First-principles data

1. La₄PTe₂Se (P2/m), using the La₄PTe₂S cell parameters: MACE-MPA-0 (machine-learned potential) bulk modulus K 65 GPa
2. Sc₂OsAu (P4/mmm): DFT-r2SCAN bulk modulus K 135 GPa
3. Ti4V2Ge5 (Ibam): PET-OMat-S (machine-learned potential) bulk modulus K 138 GPa
4. CaPt2GaSi (P4/nmm): MACE-MPA-0 (machine-learned potential) bulk modulus K 98 GPa